* Cr2Pd4Au3 (C2/m): DFT-r2SCAN Cr 3d contribution to N(E_F) in states per eV per Cr atom 1.00, Pd 4d contribution to N(E_F) in states per eV per Pd atom 0.38, Au 5d contribution to N(E_F) in states per eV per Au atom 0.12
* La6FeNi2 (P21/c): DFT-r2SCAN La 5d contribution to N(E_F) in states per eV per La atom 1.02, La 4f contribution to N(E_F) in states per eV per La atom 0.098, Fe 3d contribution to N(E_F) in states per eV per Fe atom 0.57, Ni 3d contribution to N(E_F) in states per eV per Ni atom 0.26
* BaCaPt2Sn4 (Amm2): DFT-r2SCAN Ba 5d contribution to N(E_F) in states per eV per Ba atom 0.33, Ca 3d contribution to N(E_F) in states per eV per Ca atom 0.23, Pt 5d contribution to N(E_F) in states per eV per Pt atom 0.19, Sn 5s contribution to N(E_F) in states per eV per Sn atom 0.056, Sn 5p contribution to N(E_F) in states per eV per Sn atom 0.33
* La3AlGe (Fmmm): DFT-r2SCAN La 5d contribution to N(E_F) in states per eV per La atom 0.62, La 4f contribution to N(E_F) in states per eV per La atom 0.089, Al 3p contribution to N(E_F) in states per eV per Al atom 0.22, Ge 4s contribution to N(E_F) in states per eV per Ge atom 0.014, Ge 4p contribution to N(E_F) in states per eV per Ge atom 0.19